Simulation summary

Task: estimate the PBEsol ΔSCF on r2SCAN+rVV10 geometries result for an O atom (in a molecule with no bond to the surface; bonded to C and Hf) of intact adsorbed Hf(MeCp)2Me(OMe) on α-cristobalite SiO2(101) with 2.4 OSiMe3 and 2.4 OH per nm² (coverage 0.61 per nm²) (remark: its lab check passed, but had no case like this; one of several forms of this termination).
Answer: O 1s BE (vs. E$_{vac}$ of the adsorbate-free surface, one-point calibration to experiment) 535.61 eV and O 1s CLS relative to the substrate component -1.61 eV

Q: What does PBEsol ΔSCF on r2SCAN+rVV10 geometries give for a surface O atom (bonded to 2 Hf, and to Si of the adsorbate; 0.2 Å above the adsorbate-free surface's top heavy atom) beside the adsorbed product of the step SiCl4 → SiCl3* + Cl* on bare ($\bar{1}$11) surface of monoclinic HfO$_2$ (at a coverage of 0.76/nm²) (remark: its lab check passed, but had no case like this; the product may have lower forms)?
A: The O 1s BE (vs. E$_{vac}$ of the adsorbate-free surface, one-point calibration to experiment) is 536.98 eV and the O 1s CLS relative to the substrate component is 1.33 eV.

Q: What does r2SCAN ΔSCF on r2SCAN+rVV10 geometries give for an O atom (bonded to C and Ti; one of 2 alike) of intact adsorbed Ti(OiPr)4 on amorphous Al$_2$O$_3$ surface at a coverage of 7.2 OH per nm² (at a coverage of 0.45/nm²) (remark: its lab check passed, but had no case like this; one small patch, and a learned potential made the glass; the surface is metastable, as it has a lower form; a bond of the surface opens)?
A: The O 1s BE (vs. E$_{vac}$ of the adsorbate-free surface, one-point calibration to experiment) is 536.72 eV, the O 1s CLS relative to the substrate component is 0.69 eV, the initial-state contribution to the O 1s core-level shift relative to the substrate peak is 1.22 eV and the final-state (screening) contribution to the O 1s binding energy shift from the substrate line is -0.53 eV.

Q: What does HSE06 ΔSCF on r2SCAN+rVV10 geometries give for a surface O atom (bonded to 3 Zn, and to In of the adsorbate; level with the adsorbate-free surface's top heavy atom) beside the adsorbed product of the step O-H* + InMe2(dmp) → O-InMe(dmp)* + CH4 (dmp = 3-dimethylaminopropyl) on hydroxylated wurtzite ZnO(0001) (5.6 bridging OH/nm²) (at a coverage of 0.92/nm²) (remark: its lab check passed, but had no case like this; the slab has an unscreened polarization field; the slab's own field lowers the top's lines by roughly 0.2 eV against the substrate's; the product may have lower forms)?
A: The O 1s BE (vs. E$_{vac}$ of the adsorbate-free surface, one-point calibration to experiment) is 532.27 eV and the O 1s CLS relative to the substrate component is -0.85 eV.